FeCo2InN (iron cobalt indium nitride) (P4/mmm, no. 123)
functional: r2SCAN meta-GGA
shear modulus μ: 94.4 GPa
tensile modulus: 245 GPa
Poisson ratio (ν): 0.30
crystal density: 8.80 g cm⁻³
bulk modulus: 203 GPa
universal elastic anisotropy index: 0.22

strontium metavanadate (SrV2O6) (C222, no. 21)
functional: r2SCAN meta-GGA
hydrostatic pressure coefficient of the energy gap: -21.1 meV/GPa
theoretical band gap volume deformation potential: 1.26 eV
theoretical V(∂Eg^dir/∂V): 1.16 eV
bulk modulus: 59.5 GPa

C6H8N2 (P21/c, no. 14)
functional: r2SCAN+rVV10
mean Bader atomic volume of carbon: 9.3 Å^3
mean Bader atomic volume of hydrogen: 6.5 Å^3
mean Bader atomic volume of nitrogen: 15.7 Å^3

La3Ru2Ge4 (lanthanum ruthenium germanide) (C2/m, no. 12)
functional: r2SCAN meta-GGA
Fermi-level density of states: 0.54 per eV per atom

Ca8Zn3CoSi8O28 (P-4, no. 81)
functional: HSE06 hybrid DFT
theoretical band gap: 4.45 eV

Rb2MgH3F (Immm)
functional: r2SCAN meta-GGA
splitting of the top two valence bands: 0.68 eV

La3IrGa (P-1)
functional: r2SCAN meta-GGA
gallium 4s occupation number per atom: 1.2
Ga 4s-band center vs. EF (occupied states): -5.89 eV
gallium 4p occupation number per atom: 2.2
Ga 4p-band center vs. EF (occupied states): -1.41 eV

CsYP2Se4S3 (C2, no. 5)
functional: r2SCAN+rVV10
mean Bader atomic volume of cesium: 39.1 Å^3
mean Bader atomic volume of yttrium: 15.2 Å^3
mean Bader atomic volume of phosphorus: 12.8 Å^3
mean Bader atomic volume of selenium: 35.8 Å^3
mean Bader atomic volume of sulfur: 30.8 Å^3

BeCdSn2As4 (beryllium cadmium tin arsenide) (I-42m, no. 121)
functional: r2SCAN+rVV10
shear modulus μ: 35.2 GPa
tensile modulus: 89.4 GPa
Poisson ratio (ν): 0.27
crystal density: 5.53 g cm⁻³
bulk modulus: 64.5 GPa
universal elastic anisotropy index: 0.56

FrSnSb (francium tin antimonide) (P63mc, no. 186)
functional: r2SCAN+rVV10
me* in the ab plane: 0.22 mₑ
me*[001]: 0.11 mₑ

Na-Ag-Cd compound NaAg2Cd4 (I4/mmm, no. 139)
functional: r2SCAN meta-GGA
real part of the relative permittivity at 633 nm: -19
optical dielectric constant (imaginary part, 633 nm): 12

Y10RhAl3 (P63/mmc)
functional: r2SCAN meta-GGA
bulk modulus K: 55 GPa

SrZnSb2 (Pnma)
functional: r2SCAN+rVV10
Fermi-level density of states: 0.047 per eV per atom

C24H16FeN10Se2 (P-1, no. 2)
functional: HSE06 hybrid DFT
theoretical minimum direct band gap: 2.46 eV
theoretical band gap in the presence of spin-orbit coupling: 2.45 eV

C9H11FN2O5 (P21, no. 4)
functional: r2SCAN+rVV10
distance between the nearest hydrogen and oxygen atoms: 0.98 angstrom
distance between the nearest hydrogen and nitrogen atoms: 1.03 angstrom
distance between the nearest carbon and hydrogen atoms: 1.08 angstrom
distance between the nearest carbon and oxygen atoms: 1.22 angstrom
distance between the nearest carbon and nitrogen atoms: 1.36 angstrom
distance between the nearest carbon and fluorine atoms: 1.41 angstrom

Cu2Au2Sb (copper gold antimonide) (P4/mbm, no. 127)
functional: r2SCAN meta-GGA
450 nm reflectance: 63 %
550 nm reflectance: 65 %
633 nm reflectance: 70 %
650 nm reflectance: 71 %

PdCu5Si2 (palladium copper silicide) (Immm, no. 71)
functional: r2SCAN meta-GGA
450 nm reflectance: 48 %
550 nm reflectance: 52 %
633 nm reflectance: 63 %
650 nm reflectance: 64 %

Li2PuI6 (lithium plutonium iodide) (P-31m, no. 162)
functional: r2SCAN+rVV10
volume per atom: 35.7 Å3/atom

La-Co-Bi compound La3CoBi (Cmmm, no. 65)
functional: r2SCAN+rVV10
bismuth 6s occupation number per atom: 1.6
Bi 6s-band center vs. EF (occupied states): -10.90 eV
bismuth 6p occupation number per atom: 3.6
Bi 6p-band center vs. EF (occupied states): -2.51 eV

Cs2CoTeO6 (C2/m, no. 12)
functional: r2SCAN+U
volume per atom: 18.4 Å3/atom

Mg-Nb-Pd compound Mg3NbPd12 (P4/mmm, no. 123)
functional: r2SCAN meta-GGA
hyperbolic spectral bandwidth Δ(ħω): 0.00 eV
mean imaginary part of the interband dielectric function from 800 to 2500 nm: 46

Li4MnFeO6 (lithium manganese iron oxide) (C2, no. 5)
functional: r2SCAN+U
average net Bader charge per Li atom: 0.90 e
average net Bader charge per Mn atom: 1.98 e
average net Bader charge per Fe atom: 1.94 e
average net Bader charge per O atom: -1.25 e

Zr-Pd-Zn compound Zr6PdZn (I4/mmm, no. 139)
functional: r2SCAN meta-GGA
450 nm reflectance: 53 %
550 nm reflectance: 64 %
633 nm reflectance: 65 %
650 nm reflectance: 66 %

Hf2PdZn (P4/mmm)
functional: r2SCAN meta-GGA
theoretical band gap in the presence of spin-orbit coupling: 0.00 eV